Calculated properties

At the r2SCAN+rVV10 level, cubic Bi$_4$Pd$_3$Ce$_3$ (space group I-43d, No. 220) shows an incompressibility of 73 GPa.

According to r2SCAN, tetragonal Ni$_2$LuSi$_3$ (space group I4/mmm, No. 139) has an incompressibility of 147 GPa.

At the r2SCAN+D4 level, monoclinic GeSbSe (space group C2/m, No. 12) shows an incompressibility of 23 GPa.

According to r2SCAN, Co2MnY2 (space group Cmce) has an incompressibility of 76 GPa.

According to r2SCAN, cubic Zn$_8$Te$_7$S (space group F-43m, No. 216) has an incompressibility of 52 GPa.

According to r2SCAN, monoclinic Ni$_8$Co$_4$Fe (space group C2/m, No. 12) has an incompressibility of 215 GPa.

According to r2SCAN, Ca6RuO8 (space group Fm-3m) has an incompressibility of 113 GPa.

According to r2SCAN, orthorhombic Ni$_6$La$_{12}$O$_{25}$ (space group C222, No. 21) has an incompressibility of 150 GPa.

At the r2SCAN level, tetragonal Pt$_2$NiFe (space group P4/mmm, No. 123) shows an incompressibility of 232 GPa.

At the r2SCAN level, Al35NbN36 (space group P3m1) shows an incompressibility of 208 GPa.

According to r2SCAN, Hf3As2 (space group Pnma) has an incompressibility of 143 GPa.

At the r2SCAN level, tetragonal Sc$_4$O$_5$ (space group I4/m, No. 87) shows an incompressibility of 171 GPa.